Calculated properties

With BEEF-vdW, we obtain for the (010) facet of BaN3Cl [P21/m] (4.4 Å thick film) an E_vac − E_CBM of 2.38 eV.

Calculations on the (100) facet of InAl2P2Sb [Imm2] (12.3 Å thick film) with r2SCAN yield a VBM depth below vacuum of 5.16 eV.

With r²SCAN+D3(BJ), we obtain for a neutral Zn vacancy in LaAg2Zn [R-3m] (32-atom cell, from the pure elements) an energy of formation of 1.14 eV.

Calculations on the (11-20) facet of YRhAl4Ge2 [R-3m] (6.1 Å thick film) with PET-OMAD-S (machine-learned potential) yield a surface formation energy of 1.34 J/m2.